Calculated properties

According to PBEsol, Zr2CoGe in P21/m (-1% biaxial strain in the (010) plane) has an electronic density of states near the Fermi level (within about 0.2 eV) of 0.945 states/eV per atom, a total energy per atom referenced to zero strain of 1.970 meV per atom and an average in-plane stress (tensile positive) of -1.734 GPa.